We ran GGA-PBEsol on Ti3CN2 (C2/c, no. 15) and found that its density of electronic states g(E) within roughly 0.4 eV on either side of the Fermi level is 0.335 states/eV per atom.

We ran GGA-PBEsol on Zn substituting for Tl in LiCa2Tl (Fm-3m) (1 in 8) and found that its density of electronic states g(E) within roughly 0.4 eV on either side of the Fermi level is 0.589 states/eV per atom.

We ran r2SCAN+rVV10 on a neutral Pt vacancy (site 3 of 4) in PtSSe (P3m1, no. 156) (36-site supercell) (remark: doubtful: it relaxed to a cell whose proportions differ from the given one's by over 8%) and found that its density of electronic states g(E) within roughly 0.4 eV on either side of the Fermi level is 0.280 states/eV per atom.

When neutral antisite Mo on the Re sublattice (site 2 of 2) in Re3MoO12 (P4/mmm, no. 123) (32-site supercell) is calculated with GGA-PBEsol, the density of electronic states g(E) within roughly 0.4 eV on either side of the Fermi level is 0.185 states/eV per atom.

When L21 MnNi2Si is calculated with GGA-PBEsol, the density of electronic states g(E) within roughly 0.4 eV on either side of the Fermi level is 0.660 states/eV per atom, the spin polarisation of the electronic states near the Fermi level is -24.26 % and the max. atomic spin moment m_s is 3.197 μB.

We ran GGA-PBE on a neutral Ni vacancy in NiAs-type NiTe (P63/mmc) (under +0.5% of biaxial strain in the (0001) plane, 32-atom cell) and found that its density of electronic states g(E) within roughly 0.4 eV on either side of the Fermi level is 0.644 states/eV per atom.

We ran GGA-PBEsol on a Zr-for-Ta substitution in TiTa2NbAl12 (Pmmm, no. 47) (1/4 substitution) and found that its density of electronic states g(E) within roughly 0.4 eV on either side of the Fermi level is 0.279 states/eV per atom.

When a neutral Si vacancy (site 2 of 3) in VSi3C4 (P3m1) (32-atom cell) is calculated with r²SCAN, the density of electronic states g(E) within roughly 0.4 eV on either side of the Fermi level is 0.239 states/eV per atom, the spin polarisation of the electronic states near the Fermi level is 26.40 %, the total magnetic moment per cell is 2.132 μB and the max. atomic spin moment m_s is 0.663 μB.

We ran optB86b-vdW on TiTaCN (R3m) and found that its density of electronic states g(E) within roughly 0.4 eV on either side of the Fermi level is 0.333 states/eV per atom.

When B substituting for N (next to 6 W) in W3MoN4 (Cm) (1 in 12) is calculated with GGA-PBE, the density of electronic states g(E) within roughly 0.4 eV on either side of the Fermi level is 0.491 states/eV per atom.

When IrMoO5 (Amm2, no. 38) is calculated with GGA-PBEsol, the density of electronic states g(E) within roughly 0.4 eV on either side of the Fermi level is 0.315 states/eV per atom.

We ran vdW-DF-C09 on Mo substituting for Nb in AlB2-type NbB2 (P6/mmm) (1 in 8) and found that its density of electronic states g(E) within roughly 0.4 eV on either side of the Fermi level is 0.336 states/eV per atom.